tellurium-doped diamond (Fd-3m, 0.781% of C sites substituted, 1.4×10²¹ cm⁻³), neutral dopants in a periodic supercell, lattice constants fixed at the undoped r2SCAN values, 3m site symmetry, without SOC | LAK on r²SCAN geometries (remark: not checked against measurements; another form is close in energy, and other methods may prefer it; one dopant per cell can't show mixed charge states) | number of free carriers per dopant atom in the host bands 0.00
Al(111) (clean surface), ordered monolayer of the carboxylic acid C8H8O2 (R-COOH → RCOO* + ½ H2, R = benzyl), areal density 4.84 nm⁻², 2-molecule supercell | optB88-vdW on rev-vdW-DF2 geometries (remark: not checked against measurements; a thicker slab binds a little more weakly) | reaction energy per molecule relative to the uncoated surface and gas-phase molecules (negative = favorable) -2.38 eV
shorted capacitor of polar (Pca21) ZrO2 (001) on Ti-ended TiN(111) and under Mo(110), 8 cation planes thick, rock-salt TiN and bcc Mo strained to fit the film, abrupt single-domain model, polarization counted from cubic fluorite, polarized toward the top interface | spin-polarized r²SCAN+rVV10 on geometries relaxed without spin (remark: the same calculation in HSE06 missed its lab check) | EC − EF at the interface that the polarisation points away from 0.88 eV | electron Schottky barrier height with polarization pointing toward the interface 1.52 eV | φBp at the interface where P points from the electrode into the film 3.54 eV | φBp at the interface where P points from the film into the electrode 2.90 eV
B diffusion along the Σ5 (001) twist grain boundary in fcc Ir | DFT (PBEsol) (remark: the same calculation in r2SCAN missed its lab check) | boron interstitial migration energy in the [1̄30] direction 1.85 eV
cubic BAs (F-43m), Be on B's site, charge -1, atom: As with 3 B at 2.06 Å and 1 Be at 2.13 Å, 2.1 Å from the defect | PBEsol ΔSCF on r²SCAN geometries (remark: such values missed their lab check; one k-point can split like atoms by about 0.3 eV) | As 3d XPS chemical shift relative to the defect-free host -0.99 eV
the reaction Sc(MeCp)3* → Sc(MeCp)2* + (MeCp)* on Al/Sc-terminated Al3Sc(111) precovered with 6.9 CH3 per nm², 2.03 nm² cell | rev-vdW-DF2 (remark: this method missed its lab check on clean surfaces' barriers; only an estimate, as no saddle converged; it binds differently on the clean surface; the clean surface's value is doubtful) | ΔEa,app (covered − clean), with gas-phase reference states 2.21 eV
the reaction Mo(CH2CHCH2)Cp(CO)2* → Mo(CH2CHCH)Cp(CO)2* + H* on Mo(110) precovered with 4.6 NH per nm², 1.75 nm² cell | RPBE//rev-vdW-DF2 (remark: the barrier may be too high, as the path starts above the reactants' lowest state) | activation energy from the adsorbed reactant 1.11 eV | ETS − E(gas-phase reactant) -0.64 eV | ΔEa,app (covered − clean), with gas-phase reference states 0.83 eV
a Ge dangling bond (backed by two Si and one Ge) near the interface of SiO2 on relaxed Si0.5Ge0.5(001), 0.9 Å into the Si0.5Ge0.5 from interface 1, total charge 0, reaction: Ge-H + H2O → Ge-OH + H2 | r²SCAN + transition-state theory with a kT/h prefactor (remark: one path at one site in one model; not checked against measurements) | log10 kf (kf in s⁻¹, ZPE-corrected) at 125 °C -12.6 | log10 kf (kf in s⁻¹, ZPE-corrected) at 400 °C -2.0 | log10 of the backward rate constant in s⁻¹, including ZPE correction, at 125 °C 2.9 | log10 of the backward rate constant in s⁻¹, including ZPE correction, at 400 °C 7.2
4H-SiC, F in an interstitial position next to S incorporated on the C sublattice, 4H polytype, charge -1, on the C site with 4 Si at 1.88 to 1.90 Å, atom: S with 4 Si at 2.20 to 2.30 Å and 1 F at 2.32 Å, part of the defect | DFT (r2SCAN) | net Bader charge on S in the ground state -1.50 e
bare Ru(0001), C atom (bonded to 2 H, C and Si) of intact adsorbed Si(nPr)(OMe)3, coverage 0.63 per nm² | r²SCAN+rVV10 | minimum C–H bond length 1.10 Å | longest C-H bond distance 1.11 Å | interatomic distance between bonded C atoms 1.53 Å | d(C–Si) 1.84 Å | height z (z = 0 at the top heavy atom of the adsorbate-free surface) 3.3 Å
amorphous indium gallium zinc oxide with an atomic ratio of In:Ga:Zn = 3:2:1, In atom (bonded to 6 O; 2.80 Å from the defect) at interstitial H (charge +1; as a hydroxyl; nearest metals Ga at 2.5 Å, In at 2.6 Å, In at 2.7 Å, In at 2.8 Å and In at 2.8 Å) | HSE06 on r²SCAN geometries (remark: such values missed their lab check, which had only other elements; a learned potential made the glass) | C_Q(¹¹⁵In) 180 MHz
layer of atomic F on the ferromagnetic Ni(111) surface, F areal density 10.5 atoms nm⁻² | r²SCAN+rVV10 on rescaled rev-vdW-DF2 geometries (remark: the same calculation in rev-vdW-DF2 missed its lab check on pure metals) | mean E_ads per F from HF(g) with release of ½ H₂(g), negative for exothermic adsorption -0.50 eV